{"formula": "Au5Ag6Sn", "sg": "Immm", "case": "neutral vacancy on the gold sublattice (site 2 of 3), 36-atom cell, from the pure elements", "xc": "DFT (r2SCAN)", "defect formation energy [eV]": 0.9}
{"formula": "MoAl5", "sg": "R-3c", "case": "molybdenum-site zinc, 1 in 8", "xc": "AM05", "density of states within about 0.4 eV of the Fermi level [states/eV per atom]": 0.326}
{"formula": "Sc3Ru2In3", "sg": "P-62m", "case": "indium-site gallium, 1 in 9", "xc": "vdW-DF-cx", "remark": "doubtful: it includes the strain energy of another functional's geometry", "substitution energy [eV]": -0.2}
{"formula": "In12SnBi3", "sg": "P4/mmm", "xc": "DFT (r2SCAN)", "remark": "doubtful: it relaxed to a cell whose proportions differ from the given one's by over 8%", "density of states within about 0.4 eV of the Fermi level [states/eV per atom]": 0.411}
{"formula": "Nb12Ga6B5C", "sg": "P-31m", "xc": "DFT (r2SCAN)", "density of states within about 0.4 eV of the Fermi level [states/eV per atom]": 0.308}
{"formula": "Ba3Hf2MnO9", "sg": "P-3m1", "xc": "AM05", "net moment [μB/atom]": 0.2}
{"formula": "AgHg2InTe4", "sg": "I-42m", "case": "mercury-site aluminum, 1 in 8", "xc": "MACE-MPA-0 (machine-learned potential)", "substitution energy [eV]": -0.3}
{"formula": "B2 IrAl", "sg": "Pm-3m", "case": "Sc substituting for Ir, 1 in 16", "xc": "DFT (r2SCAN)", "density of states within about 0.4 eV of the Fermi level [states/eV per atom]": 0.383}